Simulation summary

diamond cubic elemental silicon [Fd-3m, #227], C–Sn defect pair (C(i)–Sn(Si)), charge -1, spin 1/2, about Cs symmetry, nucleus: Si with 3 Si at 2.34 to 2.37 Å and 1 Sn at 2.63 Å, 5.78 Å from the atom with the most spin by HSE (remark: probably depends on the cell's size) -> Voronoi atomic spin population ρ 0.060 electrons, s contribution to the site's PAW-sphere spin magnetisation 0.010 electrons, integrated p spin density inside the atomic PAW sphere 0.020 electrons
monoclinic hafnium dioxide, Ni incorporated on the Hf sublattice, charge +2, spin 1, about C1 symmetry, nucleus: Hf with 7 O at 2.02 to 2.33 Å, 2.33 Å from the atom with the most spin by DD-PBE0 on HSE06 geometries (remark: a lower, rearranged state exists) -> Voronoi atomic spin population ρ -0.019 electrons
4H-carborundum, native C interstitial, 4H polytype, charge 0, spin 1, about Cs symmetry, nucleus: Si with 4 C at 1.85 to 1.89 Å, 5.33 Å from the atom with the most spin, mean of 4 alike by HSE -> Voronoi atomic spin population ρ 0.014 electrons, s contribution to the site's PAW-sphere spin magnetisation 0.003 electrons, integrated p spin density inside the atomic PAW sphere 0.005 electrons, d-orbital spin population in the atom's PAW sphere 0.001 electrons
α-quartz silicon(IV) oxide [P3_221, #154], vacancy–P defect pair (V(Si)–P(Si)), charge 0, spin 1/2, about C1 symmetry, nucleus: P with 4 O at 1.45 to 1.58 Å, part of the defect, 3.87 Å from the atom with the most spin by PBEsol on HSE06 geometries -> Voronoi atomic spin population ρ 0.000 electrons
β-trisilicon tetranitride [P6_3/m, #176], vacancy–Si defect pair (V(N)–Si(N)), charge -3, spin 1/2, on the N site with 3 Si at a mean 1.74 Å and the N site with 3 Si at a mean 1.74 Å, about C1 symmetry, nucleus: Si with 3 N at 1.85 to 1.90 Å and 1 Si at 2.34 Å, with the most spin by DD-PBE0 on HSE06 geometries -> Voronoi atomic spin population ρ 0.221 electrons